Computed values

- orthorhombic perovskite AlScO$_{3}$, (1 0 0) surface, 7.8 Å film: SevenNet-0 (machine-learned potential) surface energy 1.43 J/m2
- ordered MgS$_{0.5}$Te$_{0.5}$ in R3m, (11$\bar{2}$0) surface, 6.4 Å film: PET-MAD-S 1.6+D3(BJ) (machine-learned potential) surface energy 0.56 J/m2
- W$_{2}$V in I4/mmm, (0 0 1) surface, 4.6 Å film: GGA-PBEsol surface energy 4.37 J/m2
- Cs2TlRuF6 in Fm-3m, (110) surface, 13.0 Å film: mBEEF (remark: doubtful: it includes the strain energy of another functional's geometry) surface energy 0.10 J/m2